Calculated properties

Bi12TiO20 (I23), gap: HSE06, wavelength: 633, thickness: 500
functional: an independent-particle absorption spectrum with spin-orbit coupling (r²SCAN, with HSE06's shift)
computed absorption onset relative to the band gap with spin–orbit coupling: 0.28 eV
index of refraction at λ = 633 nm with spin–orbit interaction: 2.49
birefringence Δn at 633 nm including spin-orbit coupling: 0.000

As4 O12 Sn1 (Pbcn), gap: HSE06, wavelength: 589, thickness: 500
functional: an independent-particle absorption spectrum with spin-orbit coupling (r²SCAN, with HSE06's shift)
computed absorption onset relative to the band gap with spin–orbit coupling: 0.42 eV
index of refraction at λ = 589 nm with spin–orbit interaction: 1.78
birefringence Δn at 589 nm including spin-orbit coupling: 0.049

Al2 Se1 Te1 (R3m), gap: G0W0, wavelength: 589, thickness: 500
functional: an independent-particle absorption spectrum with spin-orbit coupling (r²SCAN, with G0W0's shift)
computed absorption onset relative to the band gap with spin–orbit coupling: 0.69 eV
index of refraction at λ = 589 nm with spin–orbit interaction: 2.71
birefringence Δn at 589 nm including spin-orbit coupling: 0.138

Cd3 S1 Te2 (P3m1), gap: HSE06, wavelength: 589, thickness: 500
functional: an independent-particle absorption spectrum with spin-orbit coupling (r²SCAN, with HSE06's shift)
computed absorption onset relative to the band gap with spin–orbit coupling: 0.19 eV
index of refraction at λ = 589 nm with spin–orbit interaction: 2.76
birefringence Δn at 589 nm including spin-orbit coupling: 0.074